Crystal	Symmetry	Case	Method	Remark	Equilibrium activation energy of diffusion by W vacancies, from its most stable site (W-rich) [eV]	Equilibrium activation energy of diffusion by W vacancies, from its most stable site (C-rich) [eV]
WC (tungsten carbide)	P-6m2	solute Re atoms, rich limits set by the pure elements or spontaneous vacancies, ignoring other compounds	optB86b-vdW on r2SCAN geometries	the same calculation in r2SCAN missed its lab check	10.52	10.03